DFT results

When gaseous Ga(SiCl3)Cl2 (name: dichloro(trichlorosilyl)gallium) is calculated with ωB97M-V//ωB97X-D3(BJ), the Ga(4p) character of the attached electron's orbital at the anion's equilibrium geometry is 32 %, the Ga(4s) character of the attached electron's orbital at the anion's equilibrium geometry is 25 %, the Cl(3p) character of the attached electron's orbital at the anion's equilibrium geometry is 24 %, the Si(3s) character of the attached electron's orbital at the anion's equilibrium geometry is 6 %, the proportion of the added electron's orbital lying outside the occupied shells of the free atoms at the optimized anion geometry is 9 % and the r_rms of the extra electron's orbital in the relaxed anion is 2.2 Å.

We ran ωB97M-V//ωB97X-D3(BJ) on gaseous GaH2(OEt) (name: ethoxodihydridogallium) and found that its Ga(4p) character of the attached electron's orbital at the anion's equilibrium geometry is 64 %, its Ga(4s) character of the attached electron's orbital at the anion's equilibrium geometry is 15 %, its H(1s) character of the attached electron's orbital at the anion's equilibrium geometry is 10 %, its O(2p) character of the attached electron's orbital at the anion's equilibrium geometry is 6 %, its proportion of the added electron's orbital lying outside the occupied shells of the free atoms at the optimized anion geometry is 5 % and its r_rms of the extra electron's orbital in the relaxed anion is 2.1 Å.

We ran ωB97M-V//ωB97X-D3(BJ) on gaseous GaMe2(NHtBu) (name: (tert-butylamido)dimethylgallium) (remark: the ion is at best metastable) and found that its Ga(4p) character of the attached electron's orbital at the anion's equilibrium geometry is 42 %, its Ga(4s) character of the attached electron's orbital at the anion's equilibrium geometry is 16 %, its N(2p) character of the attached electron's orbital at the anion's equilibrium geometry is 8 %, its C(2p) character of the attached electron's orbital at the anion's equilibrium geometry is 7 %, its H(1s) character of the attached electron's orbital at the anion's equilibrium geometry is 7 % and its C(2s) character of the attached electron's orbital at the anion's equilibrium geometry is 4 %.

When gaseous GaMe(SiMe3) (name: methyl(trimethylsilyl)gallium) is calculated with ωB97M-V//ωB97X-D3(BJ), the Ga(4p) character of the attached electron's orbital at the anion's equilibrium geometry is 45 %, the Ga(4s) character of the attached electron's orbital at the anion's equilibrium geometry is 23 %, the Si(3p) character of the attached electron's orbital at the anion's equilibrium geometry is 9 %, the C(2p) character of the attached electron's orbital at the anion's equilibrium geometry is 8 %, the H(1s) character of the attached electron's orbital at the anion's equilibrium geometry is 4 % and the proportion of the added electron's orbital lying outside the occupied shells of the free atoms at the optimized anion geometry is 5 %.

We ran ωB97M-V//ωB97X-D3(BJ) on gaseous GaH2(PH3) (name: dihydrido(phosphine)gallium) and found that its Ga(4p) character of the attached electron's orbital at the anion's equilibrium geometry is 53 %, its Ga(4s) character of the attached electron's orbital at the anion's equilibrium geometry is 23 %, its H(1s) character of the attached electron's orbital at the anion's equilibrium geometry is 17 % and its r_rms of the extra electron's orbital in the relaxed anion is 2.1 Å.

We ran ωB97M-V//ωB97X-D3(BJ) on gaseous GaMe3 (name: trimethylgallium (TMGa)) (remark: the ion is at best metastable) and found that its Ga(4p) character of the attached electron's orbital at the anion's equilibrium geometry is 52 %, its Ga(4s) character of the attached electron's orbital at the anion's equilibrium geometry is 14 %, its H(1s) character of the attached electron's orbital at the anion's equilibrium geometry is 9 %, its C(2p) character of the attached electron's orbital at the anion's equilibrium geometry is 6 %, its C(2s) character of the attached electron's orbital at the anion's equilibrium geometry is 4 % and its proportion of the added electron's orbital lying outside the occupied shells of the free atoms at the optimized anion geometry is 15 %.

When gaseous Ga(allyl)3 (name: tris(allyl)gallium) is calculated with ωB97M-V//ωB97X-D3(BJ), the Ga(4p) character of the attached electron's orbital at the anion's equilibrium geometry is 54 %, the Ga(4s) character of the attached electron's orbital at the anion's equilibrium geometry is 16 %, the C(2p) character of the attached electron's orbital at the anion's equilibrium geometry is 16 %, the H(1s) character of the attached electron's orbital at the anion's equilibrium geometry is 5 %, the proportion of the added electron's orbital lying outside the occupied shells of the free atoms at the optimized anion geometry is 6 % and the r_rms of the extra electron's orbital in the relaxed anion is 2.2 Å.

When gaseous GaMe2(NH2) (name: amidodimethylgallium) is calculated with ωB97M-V//ωB97X-D3(BJ) (remark: the ion is at best metastable), the Ga(4p) character of the attached electron's orbital at the anion's equilibrium geometry is 41 %, the Ga(4s) character of the attached electron's orbital at the anion's equilibrium geometry is 16 %, the N(2p) character of the attached electron's orbital at the anion's equilibrium geometry is 8 %, the H(1s) character of the attached electron's orbital at the anion's equilibrium geometry is 7 %, the C(2p) character of the attached electron's orbital at the anion's equilibrium geometry is 5 % and the proportion of the added electron's orbital lying outside the occupied shells of the free atoms at the optimized anion geometry is 20 %.

When gaseous GaMe(NMe2)2 (name: bis(dimethylamido)(methyl)gallium) is calculated with ωB97M-V//ωB97X-D3(BJ) (remark: the ion is at best metastable), the Ga(4p) character of the attached electron's orbital at the anion's equilibrium geometry is 42 %, the Ga(4s) character of the attached electron's orbital at the anion's equilibrium geometry is 18 %, the N(2p) character of the attached electron's orbital at the anion's equilibrium geometry is 14 %, the C(2p) character of the attached electron's orbital at the anion's equilibrium geometry is 6 %, the H(1s) character of the attached electron's orbital at the anion's equilibrium geometry is 6 % and the proportion of the added electron's orbital lying outside the occupied shells of the free atoms at the optimized anion geometry is 10 %.

We ran ωB97M-V//ωB97X-D3(BJ) on gaseous GaHEt (name: ethylhydridogallium) and found that its Ga(4p) character of the attached electron's orbital at the anion's equilibrium geometry is 46 %, its Ga(4s) character of the attached electron's orbital at the anion's equilibrium geometry is 26 %, its C(2p) character of the attached electron's orbital at the anion's equilibrium geometry is 11 %, its H(1s) character of the attached electron's orbital at the anion's equilibrium geometry is 10 %, its proportion of the added electron's orbital lying outside the occupied shells of the free atoms at the optimized anion geometry is 4 % and its r_rms of the extra electron's orbital in the relaxed anion is 2.1 Å.

We ran ωB97M-V//ωB97X-D3(BJ) on gaseous GaH3 (name: gallium trihydride) and found that its Ga(4p) character of the attached electron's orbital at the anion's equilibrium geometry is 82 %, its Ga(4s) character of the attached electron's orbital at the anion's equilibrium geometry is 9 %, its H(1s) character of the attached electron's orbital at the anion's equilibrium geometry is 7 % and its r_rms of the extra electron's orbital in the relaxed anion is 2.2 Å.

We ran ωB97M-V//ωB97X-D3(BJ) on gaseous GaMe2(OSiH3) (name: dimethyl(siloxo)gallium) and found that its Ga(4p) character of the attached electron's orbital at the anion's equilibrium geometry is 46 %, its Ga(4s) character of the attached electron's orbital at the anion's equilibrium geometry is 19 %, its C(2p) character of the attached electron's orbital at the anion's equilibrium geometry is 10 %, its H(1s) character of the attached electron's orbital at the anion's equilibrium geometry is 6 %, its proportion of the added electron's orbital lying outside the occupied shells of the free atoms at the optimized anion geometry is 10 % and its r_rms of the extra electron's orbital in the relaxed anion is 2.2 Å.

When gaseous GaHBr2 (name: dibromohydridogallium) is calculated with ωB97M-V//ωB97X-D3(BJ), the Ga(4p) character of the attached electron's orbital at the anion's equilibrium geometry is 36 %, the Ga(4s) character of the attached electron's orbital at the anion's equilibrium geometry is 25 %, the Br(4p) character of the attached electron's orbital at the anion's equilibrium geometry is 22 %, the H(1s) character of the attached electron's orbital at the anion's equilibrium geometry is 9 %, the proportion of the added electron's orbital lying outside the occupied shells of the free atoms at the optimized anion geometry is 7 % and the r_rms of the extra electron's orbital in the relaxed anion is 2.1 Å.

When gaseous GaMe(iBu) (name: isobutyl(methyl)gallium) is calculated with ωB97M-V//ωB97X-D3(BJ), the Ga(4p) character of the attached electron's orbital at the anion's equilibrium geometry is 36 %, the Ga(4s) character of the attached electron's orbital at the anion's equilibrium geometry is 29 %, the C(2p) character of the attached electron's orbital at the anion's equilibrium geometry is 17 %, the H(1s) character of the attached electron's orbital at the anion's equilibrium geometry is 6 %, the C(2s) character of the attached electron's orbital at the anion's equilibrium geometry is 4 % and the proportion of the added electron's orbital lying outside the occupied shells of the free atoms at the optimized anion geometry is 7 %.

We ran ωB97M-V//ωB97X-D3(BJ) on gaseous GaH2(OtBu) (name: (tert-butoxo)dihydridogallium) and found that its Ga(4p) character of the attached electron's orbital at the anion's equilibrium geometry is 62 %, its Ga(4s) character of the attached electron's orbital at the anion's equilibrium geometry is 15 %, its H(1s) character of the attached electron's orbital at the anion's equilibrium geometry is 11 %, its O(2p) character of the attached electron's orbital at the anion's equilibrium geometry is 7 %, its proportion of the added electron's orbital lying outside the occupied shells of the free atoms at the optimized anion geometry is 4 % and its r_rms of the extra electron's orbital in the relaxed anion is 2.1 Å.

We ran ωB97M-V//ωB97X-D3(BJ) on gaseous Ga(CF3) (name: (trifluoromethyl)gallium) and found that its Ga(4p) character of the attached electron's orbital at the anion's equilibrium geometry is 95 % and its r_rms of the extra electron's orbital in the relaxed anion is 2.5 Å.

When gaseous GaH2(NiPr2) (name: (diisopropylamido)dihydridogallium) is calculated with ωB97M-V//ωB97X-D3(BJ) (remark: the ion is at best metastable), the Ga(4p) character of the attached electron's orbital at the anion's equilibrium geometry is 62 %, the Ga(4s) character of the attached electron's orbital at the anion's equilibrium geometry is 13 %, the N(2p) character of the attached electron's orbital at the anion's equilibrium geometry is 10 %, the H(1s) character of the attached electron's orbital at the anion's equilibrium geometry is 9 % and the r_rms of the extra electron's orbital in the relaxed anion is 2.2 Å.

When gaseous Ga(OAc) (name: (acetato)gallium) is calculated with ωB97M-V//ωB97X-D3(BJ) (remark: more diffuse functions might bind the anion more; the ion is at best metastable), the Ga(4p) character of the attached electron's orbital at the anion's equilibrium geometry is 98 % and the r_rms of the extra electron's orbital in the relaxed anion is 2.7 Å.

We ran ωB97M-V//ωB97X-D3(BJ) on gaseous GaH2(NHtBu) (name: (tert-butylamido)dihydridogallium) (remark: the ion is at best metastable) and found that its Ga(4p) character of the attached electron's orbital at the anion's equilibrium geometry is 61 %, its Ga(4s) character of the attached electron's orbital at the anion's equilibrium geometry is 13 %, its N(2p) character of the attached electron's orbital at the anion's equilibrium geometry is 10 %, its H(1s) character of the attached electron's orbital at the anion's equilibrium geometry is 8 %, its proportion of the added electron's orbital lying outside the occupied shells of the free atoms at the optimized anion geometry is 6 % and its r_rms of the extra electron's orbital in the relaxed anion is 2.2 Å.

When gaseous Ga(vinyl)2 (name: divinylgallium) is calculated with ωB97M-V//ωB97X-D3(BJ), the Ga(4p) character of the attached electron's orbital at the anion's equilibrium geometry is 39 %, the Ga(4s) character of the attached electron's orbital at the anion's equilibrium geometry is 32 %, the C(2p) character of the attached electron's orbital at the anion's equilibrium geometry is 13 %, the H(1s) character of the attached electron's orbital at the anion's equilibrium geometry is 6 %, the C(2s) character of the attached electron's orbital at the anion's equilibrium geometry is 5 % and the proportion of the added electron's orbital lying outside the occupied shells of the free atoms at the optimized anion geometry is 5 %.

When gaseous GaMe2(NEt2) (name: (diethylamido)dimethylgallium) is calculated with ωB97M-V//ωB97X-D3(BJ) (remark: the ion is at best metastable), the Ga(4p) character of the attached electron's orbital at the anion's equilibrium geometry is 45 %, the Ga(4s) character of the attached electron's orbital at the anion's equilibrium geometry is 16 %, the C(2p) character of the attached electron's orbital at the anion's equilibrium geometry is 8 %, the N(2p) character of the attached electron's orbital at the anion's equilibrium geometry is 8 %, the H(1s) character of the attached electron's orbital at the anion's equilibrium geometry is 7 % and the C(2s) character of the attached electron's orbital at the anion's equilibrium geometry is 4 %.

When gaseous GaMe2(OSiMe3) (name: dimethyl(trimethylsiloxo)gallium) is calculated with ωB97M-V//ωB97X-D3(BJ), the Ga(4p) character of the attached electron's orbital at the anion's equilibrium geometry is 46 %, the Ga(4s) character of the attached electron's orbital at the anion's equilibrium geometry is 19 %, the C(2p) character of the attached electron's orbital at the anion's equilibrium geometry is 10 %, the H(1s) character of the attached electron's orbital at the anion's equilibrium geometry is 6 %, the C(2s) character of the attached electron's orbital at the anion's equilibrium geometry is 4 % and the O(2p) character of the attached electron's orbital at the anion's equilibrium geometry is 4 %.

We ran ωB97M-V//ωB97X-D3(BJ) on gaseous Ga(allyl)Me2 (name: (allyl)dimethylgallium) and found that its Ga(4p) character of the attached electron's orbital at the anion's equilibrium geometry is 54 %, its Ga(4s) character of the attached electron's orbital at the anion's equilibrium geometry is 14 %, its C(2p) character of the attached electron's orbital at the anion's equilibrium geometry is 12 %, its H(1s) character of the attached electron's orbital at the anion's equilibrium geometry is 6 %, its proportion of the added electron's orbital lying outside the occupied shells of the free atoms at the optimized anion geometry is 9 % and its r_rms of the extra electron's orbital in the relaxed anion is 2.4 Å.

When gaseous GaMe2(iBu) (name: isobutyldimethylgallium) is calculated with ωB97M-V//ωB97X-D3(BJ) (remark: the ion is at best metastable), the Ga(4p) character of the attached electron's orbital at the anion's equilibrium geometry is 59 %, the Ga(4s) character of the attached electron's orbital at the anion's equilibrium geometry is 13 %, the H(1s) character of the attached electron's orbital at the anion's equilibrium geometry is 7 %, the C(2p) character of the attached electron's orbital at the anion's equilibrium geometry is 7 %, the C(2s) character of the attached electron's orbital at the anion's equilibrium geometry is 4 % and the proportion of the added electron's orbital lying outside the occupied shells of the free atoms at the optimized anion geometry is 9 %.